DFT results

Crystal	Case	Theory	Remark	Relative energy with respect to the ferroelectric Pca2_1 phase [meV per formula unit]
tetragonal (P42/nmc) HfO2 with Er on 12.5% of the cation sites and compensating vacancies on 3.12% of the O sites	stress-free, one quasi-random Hf28Er4O62 cell	HSE06 on r2SCAN+rVV10 geometries	the same calculation in r2SCAN+rVV10 missed its lab check; the tetragonal cell is distorted, and is tetragonal only on average	-5.5